DFT results

We ran HSE03 on a (100)-oriented polar orthorhombic HfO2 surface in Pca2_1, orthorhombic (film 5.3 angstroms in thickness) and found that its E_vac − E_CBM is 2.93 eV. In the lab, HfO2 (phase not stated) shows an electron affinity of 2.5 eV.
We ran optB88-vdW on the (110) surface of TeSe in P4/mmm (14.3 Å film) (remark: doubtful) and found that its near-Fermi-level density of states (DOS, window half-width ≈ 0.2 eV) is 0.711 states/eV per atom.
We ran DFT-PBEsol on TiNbO4 in I-4m2, tetragonal and found that its max. atomic spin moment m_s is 0.392 Bohr magnetons.
We ran HSE06@PBE on GeC2O6 in C222, orthorhombic and found that its calculated E_g is 6.44 eV.
When NaLi3ScNbN4 in Pm, monoclinic is calculated with PET-OMat-S (machine-learned potential), the heat of formation is -0.87 eV/atom.
We ran PBE+D3 on a (100)-oriented SnSiO4 surface in Pmn2_1, orthorhombic (film 8.9 angstroms in thickness) and found that its calculated E_g is 0.58 eV.
We ran SevenNet-0+D3(BJ) (machine-learned potential) on sulfur at the antimony position (next to 4 Al) in GaAl4Sb5 in Cm, monoclinic (1-in-15 replacement) and found that its substitution energy E_sub is -1.32 eV.
We ran DFT-PBE on a (11-20)-oriented Ca2P surface in R-3m, rhombohedral (film 10.4 angstroms in thickness) and found that its surface formation energy is 0.64 J/m^2.
When ZrTiSeS5 in Pm, monoclinic is calculated with DFT-HSE06, the calculated E_g is 1.42 eV.
When a (11-20)-oriented Cd2Zn3S3Se2 surface in R3m, rhombohedral (film 5.9 angstroms in thickness) is calculated with DFT-PBEsol (remark: doubtful: it includes the strain energy of another functional's geometry), the surface formation energy is 0.38 J/m^2.
When Sn5Ge11 in Pm, monoclinic is calculated with r²SCAN+rVV10, the heat of formation is 0.08 eV/atom.
We ran DFT (LDA) on WMoTeSSe2 in Pm and found that its hole effective mass (harmonic mean over directions) is 1.035 m₀.
We ran PBE+D3(BJ) on a sheet of BiSbSeTe2 in C2/m (2 layers) and found that its valence band maximum below the vacuum level is 4.89 eV.
When a sheet of TlGaSeTe in R3m (1 layer) is calculated with PBE+D3(BJ), the energy of cleavage is 0.32 J/m^2.
We ran HSE03 on a neutral indium antisite on the aluminum site in ZnInAlO4 in R3m, rhombohedral (49-atom simulation cell) and found that its calculated largest eigenvalue gap in the neighborhood of the Fermi level is 3.084 eV and its calculated energy gap between occupied and unoccupied states is 3.084 eV.
We ran DFT-r2SCAN on the (110) surface of rock-salt PbTe in Fm-3m (11.5 Å film) and found that its valence band maximum below the vacuum level is 4.62 eV. In the lab, PbTe (Fm-3m) shows an ionisation energy of 5 eV (photoemission threshold).
We ran PW91 on a neutral gallium antisite on the phosphorus site in Ga4As3P in P-43m, cubic (32-atom simulation cell) (remark: doubtful: the moment doesn't fit the electron count, so bands are partly filled on this k-mesh) and found that its cell spin magnetic moment is 0.889 Bohr magnetons and its max. atomic spin moment m_s is 0.089 Bohr magnetons.
When a (010)-oriented TiVCo2Si2 surface in P2_1/m, monoclinic (film 3.6 angstroms in thickness) is calculated with DFT (LDA), the near-Fermi-level density of states (DOS, window half-width ≈ 0.2 eV) is 1.038 states/eV per atom.
When a (001)-oriented SnGeSi surface in C2/m, monoclinic (10.6 Å slab, dangling bonds saturated with H) is calculated with DFT-PBE, the E_vac − E_CBM is 3.65 eV.
We ran RPBE on a neutral N vacancy (next to 2 Ga and 4 Sc) in Sc4GaAl3N8 in Pm (32-atom cell, from the pure elements) (remark: doubtful: it includes the strain energy of another functional's geometry) and found that its defect formation enthalpy ΔH_f is 3.26 eV.
We ran DFT-PBE on Cu2IrOsO6 in R-3 and found that its near-Fermi-level density of states (DOS, window half-width ≈ 0.4 eV) is 0.693 states/eV per atom and its energy relative to the composition-weighted average of CuOsO3 and CuIrO3 in their R-3c forms is -13.20 meV/atom.
When Cd3F2Br4 in I4/mmm, tetragonal is calculated with DFT (LDA), the heat of formation is -1.32 eV/atom.
We ran DFT-PBE on PtNiGe2 in P21/m and found that its atomic volume is 15.4 Å^3/atom.
We ran DFT-PBEsol on the (001) surface of NiWO4 in P2/c (9.8 Å film) and found that its E_vac − E_CBM is 5.94 eV.
When a neutral Mg vacancy (site 6 of 6) in Mg6SbAs3 in Cm (30-atom cell, from the pure elements) is calculated with MACE-MPA-0 (machine-learned potential), the defect formation enthalpy ΔH_f is 1.50 eV.
We ran DFT-PBEsol on PaSO in F-43m, cubic and found that its atomic volume is 17.7 Å^3/atom.
When GaBPAs in R3m, rhombohedral is calculated with DFT-PBEsol, the near-Fermi-level density of states (DOS, window half-width ≈ 0.4 eV) is 0.108 states/eV per atom.
We ran DFT-PBEsol on Ga3AlO6 in R3 and found that its heat of formation is -2.25 eV/atom.
We ran PBE0 on half-Heusler ZrNiSn and found that its calculated E_g is 1.20 eV. In the lab, it shows a band gap of 0.66 eV (half-Heusler, single crystal, ARPES).
When a (11-20)-oriented w-InN surface (film 5.4 angstroms in thickness) is calculated with HSEsol, the calculated E_g is 1.17 eV. Experimentally, bulk InN (wurtzite, P63mc) has a band gap of 0.7 eV (298 K, approximate).
We ran DFT-PBE on SiO2 in I-4 and found that its calculated largest eigenvalue gap in the neighborhood of the Fermi level is 5.754 eV and its calculated energy gap between occupied and unoccupied states is 5.754 eV. Experiment gives SiO2 (hexagonal, P3121) a band gap of 8.9 eV (direct).
We ran SevenNet-l3i5 (machine-learned potential) on a (001)-oriented Co5Ni surface in P2/m, monoclinic (film 18.0 angstroms in thickness) and found that its surface formation energy is 1.98 J/m^2.